formula & symmetry & system & method & remark & E$_{surf}$ [J m-2] \\
\hline
cubic SnTe & - & (001) face, 9.4 Å film & GGA-PBEsol & - & 0.28 \\
MnP-type IrSi & Pnma, #62 & (001) face, 12.5 Å film & r2SCAN meta-GGA & doubtful: it includes the strain energy of another functional's geometry & 2.42 \\
trigonal Ge$_{5}$SiC$_{2}$ & P3m1, #156 & (11$\bar{2}$0) face, 5.4 Å film & GGA-PBE & doubtful: it includes the strain energy of another functional's geometry & 0.61 \\
trigonal In$_{3}$NAsSb & P3m1, #156 & (11$\bar{2}$0) face, 8.3 Å film & GGA-PBE & - & 0.14 \\